Simulation summary

Formula; Symmetry; Method; Remark; Enthalpy of mixing ΔH_mix from the C2/c end members ZnInF5 and HgInF5 [meV atom⁻¹]
ZnHgIn2F10; P-1, No. 2; PET-MAD-S 1.6 (machine-learned potential); doubtful: the cell and its end members may not have kept one structure; 27.30